Calculated properties

ScTaN₂ [No. 160] | SevenNet-0 (machine-learned potential) | cell volume per atom: 11.0 Å³/atom
In₆Al₂N₅As₃ [No. 8] | hybrid DFT (HSE06) | cell volume per atom: 17.9 Å³/atom
WTiSe₃Te [No. 156], under biaxial strain of -4.5% in the (0001) plane | r2SCAN+D3(BJ) | frequency of the lowest Γ-point optical mode (negative values denote imaginary frequencies): 15.35 cm⁻¹
Rb2SnBrCl3I2 [Fmm2] | DFT-PBEsol (remark: doubtful) | reciprocal of the direction-averaged inverse hole effective mass: 0.860 m_e
In3Te4 [R-3m], -0.75% uniaxial strain along [1-100] | rev-vdW-DF2 | density of states within about 0.2 eV of the Fermi energy: 0.223 states/eV per atom
mercuric sulfide (HgS) [No. 136] | PET-OMAD-S (machine-learned potential) | E_f: -0.16 eV per atom; vs observed: HgS (α (cinnabar), P3121): formation enthalpy -58.2 kJ/mol (298 K)
ScRuCoIn [F-43m] | WC | calculated bandgap energy: 0.00 eV
W₄TiC₅ [No. 187] | DFT (r2SCAN) | cell volume per atom: 10.5 Å³/atom
MoGeC2 [P3m1] | vdW-DF-C09 | density of states within about 0.2 eV of the Fermi energy: 0.427 states/eV per atom
Na₂GeCl₄ [No. 65] | PET-OMat-S (machine-learned potential) | shear modulus (VRH average): 9.95 GPa | VRH Young's modulus: 24.82 GPa | frequency of the highest optical mode at Γ in the computed cell: 213.8 cm⁻¹ | Voigt-Reuss-Hill Poisson ratio ν_VRH: 0.247 | isotropic aggregate VP: 3.565 km/s | polycrystalline transverse sound velocity: 2.066 km/s
CdHg₂Te₃ [No. 156] | DFT (r2SCAN) | cell volume per atom: 35.4 Å³/atom
CsKLiSb [No. 160] | DFT-PBEsol (remark: without LO-TO splitting) | top zone-centre optical mode: 255 cm⁻¹
W₄Rh [No. 139] | MACE-MPA-0 (machine-learned potential) | frequency of the lowest Γ-point optical mode (negative values denote imaginary frequencies): 66.91 cm⁻¹
AgLiTe [Pnma] | PET-OMat-S (machine-learned potential) | cell volume per atom: 24.3 Å³/atom
Y₄Ir₂AgAuC₂ [No. 139] | PET-OMat-S (machine-learned potential) | Debye temperature ΘD from the average sound velocity: 303.9 K
HfScZnGa [No. 216] | hybrid DFT (HSE06) (remark: without LO-TO splitting) | top zone-centre optical mode: 233 cm⁻¹